RuSi (Pmmn, no. 59) by MACE-MPA-0 (machine-learned potential) (remark: doubtful: it relaxed to a cell whose proportions differ from the given one's by over 8%) => average volume per atom 13.3 Å³ per atom